{"compound": "(110) zinc-blende SnGe surface", "system": "10.8 Å film with H-terminated surfaces", "method": "DFT-PBEsol", "ionization potential (IP) [eV]": 4.4}
{"compound": "geikielite (magnesium titanate)", "system": "(0001) facet, film 18.5 angstroms in thickness", "method": "HSE03", "ionization potential (IP) [eV]": 6.9}
{"compound": "InN (indium nitride)", "system": "(112̄0)-cut slab, thickness t ≈ 7 Å", "method": "DFT-PBE", "ionization potential (IP) [eV]": 5.4}
{"compound": "(101̄0) wurtzite gallium nitride surface", "space_group": "P6₃mc, No. 186", "system": "film 5.5 angstroms in thickness", "method": "r2SCAN+rVV10", "ionization potential (IP) [eV]": 6.0, "observed": "GaN (P63mc): ionisation energy = 7.5 eV (p-type; sum of electron affinity and band gap)"}
{"compound": "(010) MgZnO₂ surface", "space_group": "Pmc2₁, No. 26", "system": "film 11.2 angstroms in thickness", "method": "DFT (LDA)", "ionization potential (IP) [eV]": 5.5}
{"compound": "MgTe", "system": "(10-10) film, about 12 Å thick", "method": "PBE+D3+SOC", "ionization potential (IP) [eV]": 5.6}
{"compound": "Ta₂O₅ (tantalum pentoxide)", "space_group": "Pmmn, No. 59", "system": "(010) facet, film 19.5 angstroms in thickness", "method": "DFT-PBE", "ionization potential (IP) [eV]": 5.6}
{"compound": "GaSb", "system": "(110) film, about 11 Å thick, with Bi for the outermost Sb", "method": "SCAN", "ionization potential (IP) [eV]": 4.3}
{"compound": "α-cristobalite GeO2", "space_group": "P41212", "system": "(001) surface, 9.0 Å film", "method": "rSCAN", "ionization potential (IP) [eV]": 8.4}
{"compound": "InGaPAs", "system": "(112̄0)-cut slab, ≈8-Å-thick layer, indices in the ordered crystal's lattice basis", "method": "DFT-PBE", "ionization potential (IP) [eV]": 5.2}
{"compound": "InAs", "system": "(110) film, about 9 Å thick, with Sb for the outermost As", "method": "DFT-PBEsol", "ionization potential (IP) [eV]": 4.5}
{"compound": "(100) matlockite-type BaFCl surface", "system": "film 8.9 angstroms in thickness", "method": "DFT (LDA)", "ionization potential (IP) [eV]": 6.6}
{"compound": "AlInO3", "space_group": "R3c", "system": "(11-20) surface, 10.3 Å film", "method": "DFT-r2SCAN", "ionization potential (IP) [eV]": 6.8}
{"compound": "(101̄0) WZ indium phosphide surface", "system": "film 10.8 angstroms in thickness", "method": "DFT-PBEsol", "ionization potential (IP) [eV]": 5.2, "observed": "InP (phase not stated): ionisation energy = 5.69 eV (photothreshold)"}
{"compound": "AuHO₂", "space_group": "Pmn2₁, No. 31", "system": "free-standing 2D crystal, 1-layer slab", "method": "rVV10", "remark": "doubtful", "ionization potential (IP) [eV]": 6.6}
{"compound": "(110) zinc-blende cadmium oxide surface", "system": "film 3.6 angstroms in thickness", "method": "PBE+D3(BJ)", "ionization potential (IP) [eV]": 5.7}
{"compound": "NbVO5", "space_group": "Cm", "system": "(010) surface, 9.3 Å film", "method": "DFT-HSE06", "ionization potential (IP) [eV]": 7.7}
{"compound": "(100) Sc₂InAl₂N₅ surface", "space_group": "C2/m, No. 12", "system": "film 13.2 angstroms in thickness", "method": "DFT (LDA)", "ionization potential (IP) [eV]": 4.3}
{"compound": "Hf₃SnSe₂S₆", "system": "neutral S-site vacancy (V(S)) (next to 2 Hf and 1 Sn) in a sheet, simulation box of 36 atoms", "method": "RPBE", "remark": "doubtful", "ionization potential (IP) [eV]": 5.8}
{"compound": "1T-hafnium diselenide", "space_group": "P3̄m1, No. 164", "system": "free-standing 2D crystal, 3L", "method": "PBE+D3(BJ)", "ionization potential (IP) [eV]": 5.4}
{"compound": "rock-salt CaO", "space_group": "Fm-3m", "system": "(001) surface, 14.5 Å film", "method": "DFT (LDA)", "ionization potential (IP) [eV]": 4.4}
{"compound": "(101̄0) In₃Al₃SbP₂As₃ surface", "space_group": "P31m, No. 157", "system": "film 18.6 angstroms in thickness", "method": "DFT-PBEsol", "ionization potential (IP) [eV]": 4.9}
{"compound": "(100) SiGeN₂O surface", "space_group": "P2₁, No. 4", "system": "film 19.1 angstroms in thickness", "method": "DFT (LDA)", "ionization potential (IP) [eV]": 7.0}
{"compound": "Pt₃Se₂S₄", "system": "free-standing 2D crystal", "method": "HSE06@PBE", "ionization potential (IP) [eV]": 6.6}